Calculated properties

Task: estimate the DFT (PBEsol) result for a Ga-on-Ge substitution (Ga_{Ge}) (6-fold site) in CoNi3Ge2Si2 (Pm, monoclinic) (25% Ga).
Answer: density of states within about 0.4 eV of the Fermi level 0.315 states/eV per atom

Q: What does DFT (PBEsol) give for a sheet of InGa3Te2SeS (remark: doubtful)?
A: The electron affinity is 4.3 eV.